Within hybrid DFT (HSE06), orthorhombic MgZnSi [Pnma, #62] is found to have a calculated band-gap energy of 0.0 eV.